DFT results

Within r²SCAN, NbYTlO2 (Cm, no. 8) is found to have a ρ of 7.93 g/cm^3, a decomposition energy (negative if stable) of 135 meV atom⁻¹, a cohesion energy of 5.91 eV/atom and a DOS at the Fermi level of 0.28 per eV per atom. Within r²SCAN, SnCo2Zn11Cd4S18 (P3m1, no. 156) is found to have a ρ of 4.36 g/cm^3, a decomposition energy (negative if stable) of 40 meV atom⁻¹ and a cohesion energy of 3.22 eV/atom. FeSbO4 (I41md, no. 109) was studied in r²SCAN+U, where its ρ equals 6.03 g/cm^3 and its decomposition energy (negative if stable) equals -80 meV atom⁻¹. In experiments on FeSbO4 (rutile, P42/mnm), the density is 6 g/cm³ (powder). Within r²SCAN+rVV10, Cr2CoCuTe6 (I41/amd, no. 141) is found to have a ρ of 6.78 g/cm^3, a decomposition energy (negative if stable) of 47 meV atom⁻¹, a cohesion energy of 3.45 eV/atom and a DOS at the Fermi level of 0.36 per eV per atom. Within r²SCAN, W5N6 (P63/mcm, no. 193) (no spin) is found to have a ρ of 14.41 g/cm^3, a cohesion energy of 6.74 eV/atom and a DOS at the Fermi level of 0.07 per eV per atom. Within r²SCAN+rVV10, Sn3MoAs6 (P21, no. 4) is found to have a ρ of 6.89 g/cm^3, a decomposition energy (negative if stable) of 68 meV atom⁻¹, a cohesion energy of 3.56 eV/atom and a DOS at the Fermi level of 0.28 per eV per atom. Within r²SCAN, CuMoCa2 (Pmma, no. 51) is found to have a ρ of 3.64 g/cm^3, a decomposition energy (negative if stable) of 68 meV atom⁻¹, a cohesion energy of 3.42 eV/atom and a DOS at the Fermi level of 0.77 per eV per atom. Ga2SiN3 (Imm2, no. 44) was studied in r²SCAN, where its ρ equals 5.00 g/cm^3, its decomposition energy (negative if stable) equals 75 meV atom⁻¹ and its cohesion energy equals 4.91 eV/atom. Within r²SCAN, InTa2N2 (P21/c) is found to have a ρ of 12.24 g/cm^3, a decomposition energy (negative if stable) of 68 meV atom⁻¹, a cohesion energy of 6.60 eV/atom and a DOS at the Fermi level of 0.19 per eV per atom. Si3BP5 (C2/m, no. 12) was studied in r²SCAN+rVV10, where its ρ equals 2.68 g/cm^3, its decomposition energy (negative if stable) equals 86 meV atom⁻¹, its cohesion energy equals 4.43 eV/atom and its DOS at the Fermi level equals 0.13 per eV per atom. Within vdW-DF3-opt2, HgBi2B8N8 (R-3m, no. 166) is found to have a ρ of 5.21 g/cm^3, a decomposition energy (negative if stable) of 97 meV atom⁻¹ and a DOS at the Fermi level of 0.15 per eV per atom. Within r²SCAN, Re2MoNaO6 (P-1, no. 2) (no spin) is found to have a ρ of 8.34 g/cm^3, a cohesion energy of 5.64 eV/atom and a DOS at the Fermi level of 0.091 per eV per atom. Within r²SCAN, TiVN2 (Fd-3m) is found to have a ρ of 5.67 g/cm^3, a decomposition energy (negative if stable) of 36 meV atom⁻¹, a cohesion energy of 6.35 eV/atom and a DOS at the Fermi level of 0.27 per eV per atom. cubic NiP2 (Pa-3) was studied in r²SCAN, where its ρ equals 4.98 g/cm^3, its decomposition energy (negative if stable) equals 10 meV atom⁻¹, its cohesion energy equals 4.23 eV/atom and its DOS at the Fermi level equals 0.06 per eV per atom. Measurements on it find a density of 4.86 g/cm³ (pyrite, 298 K). FeP3N6 (P-62c, no. 190) was studied in r²SCAN+rVV10, where its ρ equals 3.32 g/cm^3, its decomposition energy (negative if stable) equals 141 meV atom⁻¹, its cohesion energy equals 4.70 eV/atom and its DOS at the Fermi level equals 0.25 per eV per atom. Within r²SCAN, In7Ge3 (I-4m2, no. 119) is found to have a ρ of 6.02 g/cm^3, a cohesion energy of 2.71 eV/atom and a DOS at the Fermi level of 0.48 per eV per atom. CaGeO3 (I41/a) was studied in r²SCAN, where its ρ equals 4.41 g/cm^3, its decomposition energy (negative if stable) equals -9 meV atom⁻¹ and its cohesion energy equals 5.43 eV/atom. In the lab, CaGeO3 (I41/a) shows a density of 4.44 g/cm³ (garnet). Mn2SnGe (P1) was studied in r²SCAN, where its ρ equals 7.05 g/cm^3, its decomposition energy (negative if stable) equals 54 meV atom⁻¹, its cohesion energy equals 3.48 eV/atom and its DOS at the Fermi level equals 0.47 per eV per atom. Within r²SCAN, AlIBr2 (P3112, no. 151) is found to have a ρ of 4.48 g/cm^3, a decomposition energy (negative if stable) of 170 meV atom⁻¹ and a cohesion energy of 2.80 eV/atom. HgCu2O3 (C2/c, no. 15) was studied in r²SCAN, where its ρ equals 7.20 g/cm^3, its decomposition energy (negative if stable) equals 67 meV atom⁻¹ and its cohesion energy equals 3.38 eV/atom. Within r²SCAN+rVV10, V4SiAs4 (P21/m, no. 11) is found to have a ρ of 6.48 g/cm^3, a decomposition energy (negative if stable) of 82 meV atom⁻¹, a cohesion energy of 4.62 eV/atom and a DOS at the Fermi level of 0.22 per eV per atom. Within r²SCAN, Nb4MnBaO8 (P4/m, no. 83) is found to have a ρ of 6.53 g/cm^3, a decomposition energy (negative if stable) of 84 meV atom⁻¹, a cohesion energy of 6.43 eV/atom and a DOS at the Fermi level of 0.10 per eV per atom. Sc2SiTe5 (P21/c, no. 14) (no spin) was studied in r²SCAN+rVV10, where its ρ equals 5.01 g/cm^3 and its cohesion energy equals 4.09 eV/atom. MnOF (P-421m, no. 113) was studied in r²SCAN+U, where its ρ equals 4.56 g/cm^3. orthorhombic VLaO3 was studied in HSE06, where its ρ equals 6.56 g/cm^3 and its decomposition energy (negative if stable) equals -71 meV atom⁻¹. Within r²SCAN, MnHfSiH (Pnma, no. 62) (no spin) is found to have a ρ of 9.59 g/cm^3, a cohesion energy of 4.60 eV/atom and a DOS at the Fermi level of 0.278 per eV per atom. Within r²SCAN, Co2Mn2SrGe3 (P4mm, no. 99) is found to have a ρ of 6.33 g/cm^3, a decomposition energy (negative if stable) of 184 meV atom⁻¹, a cohesion energy of 3.89 eV/atom and a DOS at the Fermi level of 0.58 per eV per atom. Within r²SCAN, AgCsF4 (I4/mcm, no. 140) is found to have a ρ of 4.23 g/cm^3, a decomposition energy (negative if stable) of 26 meV atom⁻¹ and a cohesion energy of 3.07 eV/atom. Within r²SCAN+U+rVV10, Fe12O15(OH)6·H2O (C2, no. 5) is found to have a ρ of 4.22 g/cm^3 and a decomposition energy (negative if stable) of 49 meV atom⁻¹. Within r²SCAN, Mg4In2O8 (P1, no. 1) is found to have a ρ of 5.01 g/cm^3, a decomposition energy (negative if stable) of 123 meV atom⁻¹ and a cohesion energy of 4.69 eV/atom. V4Nb4Sr5Na3O24 (C2, no. 5) was studied in r²SCAN, where its ρ equals 5.06 g/cm^3, its cohesion energy equals 6.06 eV/atom and its DOS at the Fermi level equals 0.083 per eV per atom. AgSiF6 (P-1, no. 2) was studied in r²SCAN, where its ρ equals 4.31 g/cm^3, its decomposition energy (negative if stable) equals 5 meV atom⁻¹ and its cohesion energy equals 4.18 eV/atom.